crystal, case, method, nuclear quadrupole coupling constant (NQCC) of gallium-69 [MHz], asymmetry of the EFG tensor, net unpaired spin inside the atomic Voronoi polyhedron [electrons], atomic s spin population ρs (PAW sphere) [electrons], local p-channel spin population (PAW-sphere projection) [electrons], d-orbital spin population in the atom's PAW sphere [electrons]
GaN, "Fe atom occupying a Ga lattice site, charge -1, spin 2, about Cs symmetry, nucleus: Ga with 4 N at 1.90 to 1.96 Å, 3.18 Å from the atom with the most spin, mean of 2 alike", HSE06, -13.0, 0.22, 0.006, 0.001, 0.001, 0.002